First-principles data

tetragonal lanthanum bismuth aluminum oxide (LaBiAl2O6) (space group P4/mmm) / MACE-MPA-0 (machine-learned potential) / bulk modulus 197 GPa
hexagonal niobium chromium aluminum carbide (NbCrAlC) (space group P-6m2), (11-20) in-plane biaxial strain of +1.6% / MS2 / density of states within about 0.2 eV of the Fermi level 0.576 states/eV per atom
3R-molybdenum disulfide (space group R3m), (0001) in-plane biaxial strain of +1.5% / DFT-LDA / calculated band gap 0.62 eV
rhombohedral Tl3SbS3 (space group R3m), uniaxial strain ∥ [11-20]: +2.25% / GW (G₀W₀@PBE) / calculated smallest direct gap 1.750 eV
hexagonal SbVSe4 (space group P63/mmc) / PBE+D3(BJ) / net magnetic moment 0.17 μB/atom
ScAlN2 (space group P4/mmm), +3% shear strain between [100] and [001] / SCAN / calculated smallest direct gap 1.026 eV
tetragonal Fe-Pt-Ni compound Fe2PtNi9 (space group P4/mmm) / RPBE / calculated band gap 0.00 eV
cubic Mg-Gd-Ni compound Mg2Gd3Ni6 (space group Im-3m) / PBE+U / lattice constant a 9.111 Å
triclinic Ge2BiSbTe5 (space group P1), P1 configuration, 56% heteroatomic pairs / MACE-MPA-0 (machine-learned potential) / formation energy -0.13 eV/atom
trigonal Cd3SeTe2 (space group P3m1), uniaxial strain ∥ [0001]: +1% / DFT (r2SCAN) / calculated smallest direct gap 0.673 eV
tungsten molybdenum sulfide (WMoS4), nanosheet, biaxially strained in plane by -1.5% / rev-vdW-DF2 / ionization energy 5.94 eV
trigonal cadmium zinc sulfide (CdZnS2) (space group P3m1) / PBE+D3 (remark: without LO-TO splitting) / highest zone-center phonon frequency 324 cm-1